First-principles data

[DFT-r2SCAN] Ni4PdCo2Fe [P-4m2], neutral antisite Fe on the Pd sublattice (Fe_{Pd}), supercell of 32 atoms: density of states within about 0.4 eV of the Fermi energy = 0.810 states/eV per atom, spin polarization near the Fermi level = -66.11 %, M_tot per cell = 41.94 Bohr magnetons, maximum local spin moment = 3.098 Bohr magnetons
[DFT-PBEsol] AlIn4P2As3 [Cm], Hg at the In position (Hg_{In}) (site 2 of 4), 1-in-12 replacement (remark: doubtful): M_tot per cell = 0.108 Bohr magnetons, maximum local spin moment = 0.009 Bohr magnetons
[DFT-r2SCAN] Ag2K [P6_3/mmc], (10-10) facet, 5.0 Å thin film (remark: doubtful): density of states within about 0.2 eV of the Fermi energy = 0.310 states/eV per atom
[DFT-r2SCAN] Nb3ZrMg4N8 [R-3m], Pb at the Nb position (Pb_{Nb}), 1-in-6 replacement: density of states within about 0.4 eV of the Fermi energy = 0.273 states/eV per atom
[PET-OMAD-S (machine-learned potential)] ZnRh2Hf [P4/mmm], neutral Zn vacancy (V_{Zn}), 32-atom supercell, referenced to the pure elements: defect formation energy = 2.3 eV
[r2SCAN+SOC] Zn2AuCa [Cmcm], (001) facet, 10.2 Å thin film (remark: doubtful): density of states within about 0.2 eV of the Fermi energy = 0.445 states/eV per atom
[B3PW91] alpha-PbO2 (remark: doubtful): theoretical E_LUMO − E_HOMO = 0.104 eV
[DFT-r2SCAN] NbTa2Si3C6 [P3m1], neutral antisite Nb on the Si sublattice (Nb_{Si}) (site 1 of 3), 36-atom supercell, referenced to the pure elements: defect formation energy = 0.8 eV
[DFT-r2SCAN] Au4RhY5 [P4/mmm], (110) facet, 7.5 Å thin film: average distance from each atom to its closest neighbor = 2.961 Å, slab thickness d between the centres of the outermost atoms = 5.096 Å, shortest interatomic contact = 2.744 Å
[TM] AuPd2Ca3 [Cmmm]: density of states within about 0.4 eV of the Fermi energy = 0.375 states/eV per atom
[DFT-HSE06] RhWV2 [P4/mmm], (110) facet, 4.3 Å thin film: density of states within about 0.2 eV of the Fermi energy = 0.564 states/eV per atom
[DFT-HSE06] Pd3RhTe6 [R3], Ni at the Pd position (Ni_{Pd}) (site 2 of 3), 1-in-12 replacement (remark: doubtful): density of states within about 0.4 eV of the Fermi energy = 0.408 states/eV per atom
[DFT-HSE06] CuAg3La4 [P4/mmm], (110) facet, 10.5 Å thin film (remark: doubtful): density of states within about 0.2 eV of the Fermi energy = 0.748 states/eV per atom
[DFT-PBEsol] GdPd2Ga2Si [Cmmm]: D_calc = 8.896 g/cc, average distance from each atom to its closest neighbor = 2.638 Å, lattice constant a = 5.342 Å, cell length b = 9.066 Å, cell parameter along the c axis = 4.145 Å, average bond length from Ga to its 8 closest atoms = 2.623 Å
[DFT-r2SCAN] Al2Pt2Mo7Nb5 [Pm], neutral antisite Mo on the Al sublattice (Mo_{Al}) (next to 7 Mo and 5 Nb), 32-atom supercell, referenced to the pure elements: defect formation energy = 1.0 eV
[TASK] X2-Sc2SiO5, neutral native Si interstitial (Si_{i}), supercell of 32 atoms: theoretical E_LUMO − E_HOMO = 1.906 eV
[DFT-PBEsol] ScYK2Te4 [P2/m], P at the Te position (P_{Te}) (next to 3 K, 1 Sc and 2 Y), 1-in-16 replacement (remark: doubtful): substitution energy = 1.5 eV
[mBEEF] L12 Co3Ta [Pm-3m], Al at the Ta position (Al_{Ta}), 1-in-8 replacement (remark: doubtful: it includes the strain energy of another functional's geometry): substitution energy = 0.1 eV
[DFT (LDA)] TiSi [Cmmm], (010) facet, 10.3 Å thin film (remark: doubtful: it includes the strain energy of another functional's geometry): surface energy σ = 1.6 J m-2
[DFT-HSE06] Zn2BeSSe2 [Imm2], (100) facet, 3.8 Å thin film: theoretical band gap E_g = 3.8 eV
[DFT-r2SCAN] Hg2K2SO3Cl4 [P2_1/m]: enthalpy of formation = -1.4 eV per atom
[mTASK] Sn2Cu [Fm-3m] (remark: doubtful): density of states within about 0.4 eV of the Fermi energy = 0.420 states/eV per atom
[MS-PBEl] IrRu5Ti6 [Immm], (001) facet, 6.5 Å thin film: density of states within about 0.2 eV of the Fermi energy = 0.742 states/eV per atom
[DFT-PBEsol] AlCu5Co [I4mm], (100) facet, 3.9 Å thin film: E_vac − E_F = 4.4 eV